DFT results

CdHgBr4 in C2/m, #12 by LDA => bulk modulus K 28 GPa
L12 TaIr3 by r²SCAN => bulk modulus K 352 GPa
Hf4TiCN4 in R3m, #160 by SevenNet-0 (machine-learned potential) => bulk modulus K 264 GPa
fluorite-type AuGa2 by PBEsol => bulk modulus K 87 GPa